* GdCd4O(BO3)3 in No. 8: r2SCAN maximum local moment m_max 6.84 μB, magnetization 0.00 T, energy gain of the FM state over the most stable alternative spin configuration -2 meV per magnetic atom
* V3Mn4Ga in Im-3m, double counting: fixed, bands: pbesol, kelvin: 600: PBEsol+DMFT at 600 K with a fixed double counting, paramagnetic DMFT gap in the paramagnetic phase 0.0 eV, m*/m_DFT from DMFT 1.62, DMFT electronic specific heat coefficient per formula unit 39.8 mJ/(mol K²), maximum persistent local moment μ_loc (one Cartesian component, paramagnetic DMFT) 0.51 μB, largest DMFT instantaneous local moment m_inst along the spin quantisation axis 1.97 μB
* Ti2MnCuAl4 in P4/mmm: PBEsol maximum local moment m_max 2.41 μB, magnetization 0.00 T, modulus of the electron spin polarization P(EF) 0.00 %, energy gain of the FM state over the most stable alternative spin configuration -31 meV per magnetic atom
* LiTi(CN2)2 in No. 60, double counting: fixed, bands: r2scan, kelvin: 600: r2SCAN+DMFT at 600 K with a fixed double counting magnetic-ion share of the DMFT DOS at the gap edge where that share is smaller (0 if gapless or if a wide band sets the gap) 0.00 %
* SrAl2Si2O8 in No. 81: r2SCAN formation energy from the elements -3.19 eV atom⁻¹
* Nb2B3S in No. 164: r2SCAN formation energy from the elements -0.89 eV atom⁻¹
* Ni6GeO8 in No. 225: r2SCAN+U density 6.31 g/cm^3
* In2WO3 in No. 2: r2SCAN cell volume per atom 16.2 Å3/atom
* Hf2S5 in C2/m: r2SCAN+rVV10 density 5.47 g/cm^3, decomposition energy ΔEd (compound minus competing phases) 18 meV/atom, atomisation energy per atom 5.66 eV atom⁻¹
* GeSi2Se6 in No. 122: r2SCAN+rVV10 calculated bandgap 2.19 eV
* FeCo3Ni3B3 in No. 186, double counting: fixed, bands: r2scan, kelvin: 600: r2SCAN+DMFT at 600 K with a fixed double counting, paramagnetic DMFT gap in the paramagnetic phase 0.0 eV, maximum persistent local moment μ_loc (one Cartesian component, paramagnetic DMFT) 1.05 μB, largest DMFT instantaneous local moment m_inst along the spin quantisation axis 1.97 μB
* MgB2O4 in No. 82: r2SCAN calculated bandgap 7.47 eV
* Sn2VO5 in No. 12: r2SCAN+U+rVV10 cell volume per atom 12.0 Å3/atom
* CoNi5Si3 in No. 38: r2SCAN density 7.55 g/cm^3, decomposition energy ΔEd (compound minus competing phases) 21 meV/atom, atomisation energy per atom 5.14 eV atom⁻¹, total DOS at the Fermi energy 0.34 per eV per atom
* AlB in P-3m1: r2SCAN density 2.97 g/cm^3, atomisation energy per atom 4.90 eV atom⁻¹, total DOS at the Fermi energy 0.184 per eV per atom
* SrSnSb2 in No. 19: r2SCAN+rVV10 formation energy from the elements -0.56 eV atom⁻¹